PBEsol ΔSCF on r²SCAN geometries run on monoclinic HfO2(001) between TaN(001) electrodes, Ta atom (bonded to 5 N at 2.06 to 2.51 Å and 1 O at 2.13 Å; in the electrode's outer plane) in a stack (remark: atoms' shifts narrowly missed their lab check; one small model of the interface; the stack has a lower, rebuilt form) finished: ΔBE (Ta 4f, Fermi-referenced solid minus vacuum-referenced TaF5 gas) = -10.96 eV, XPS binding-energy shift of Ta 4f referenced to the average line in the electrode's interior = 0.54 eV, Ta 4f BE shift due to initial-state effects, relative to the average BE inside the electrode = 0.54 eV, Ta 4f BE shift due to final-state effects, relative to the mean BE inside the electrode = 0.00 eV
r²SCAN-D4/SMD//B3LYP-D4 with 12 explicit outer waters run on the aqueous half-reaction [MoOCl(OH)3(H2O)]⁻ + e⁻ ⇌ [MoCl(OH)5]²⁻ (remark: the method's mean absolute error on like measurements is 0.30 V) finished: E⁰ vs. standard hydrogen electrode = -0.85 V
rev-vdW-DF2 run on an adlayer of CH on Si/Ti-terminated Ti5Si3(0001), 1.44 nm² cell (remark: at best metastable in rev-vdW-DF2; the program warned about an electronic state) finished: Φ(θ = 10.4 nm⁻²) = 3.89 eV, Δq_Bader per adsorbate (mean, negative for electron gain) at 10.4 nm⁻² = -1.54 e
a mean-field microkinetic model on RPBE//rev-vdW-DF2 (worse than guessing on published processes) run on thermal ALD of RuAl on Al-terminated RuAl(100) from Ru(Me-amd)2(CO)2, then Al(CH3)3, then H2, doses: 10 Pa for 2 s then 100 Pa for 10 s then 100 Pa for 10 s, with 5 s purges, Me-amd: N,N'-dimethylacetamidinate (remark: this model missed its lab check; depends on steps whose barriers are unknown; growth from the precursor alone may be false; the precursor already loosens a ligand as it lands; the model has no sink for the precursor's carbon, so any that stays limits growth; no growth of RuAl, with solid C favoured; that may be false, as this functional puts deposition too far uphill; not yet steady) finished: net number of Al atoms deposited per unit area per cycle at 200 °C = 0.00 atoms/nm², net number of Ru atoms deposited per unit area per cycle at 200 °C = 0.00 atoms/nm²